First-principles data

Compound  Space group  Case  Method  Result
S2Ta  R-3m, rhombohedral  (0001) surface plane, S termination above Ta, S and S  r2SCAN+rVV10  surface energy 0.18 J/m2
N4Si3  P63/m, hexagonal  arsenic hopping between interstitial positions, β-phase, q=-1  r2SCAN  migration barrier (along [0 0 1]) 0.38 eV